First-principles data

crystal, symmetry, theory, atomic volume [Å³ per atom]
Ni2Zn2OF6, Fd-3m, PBE+U, 11.4
SrPd2As2, I4/mmm, MS2, 19.6